Calculated properties

crystal; system; functional; remark; migration barrier of the interstitial O (along [-101]) [eV]; migration barrier of the interstitial O (along [1-21]) [eV]
O diffusion along the Ir(111)/N-terminated TiN(111) coincidence interface; matched at 16:13 surface cells, rotated by 13.9°, TiN strained by 0.8% and 0.8%; r2SCAN; "this method missed its lab check; an idealized interface; metastable, as the host can rebuild around the defect; some host atoms leave their sites in the lowest form"; 1.75; 1.75